Compound; Space group; System; Functional; Configurational energy relative to the ordered R3 structure containing 25% unlike pairs [meV per atom]
ordered LiTa0.5Nb0.5O3; R3, no. 146; R3 order with 100% unlike pairs; MACE-MPA-0+D3(BJ) (machine-learned potential); -43.20
ordered In0.5Ga0.5AlO3; R3, no. 146; R3 order with 88% unlike pairs; r2SCAN meta-GGA; 13.84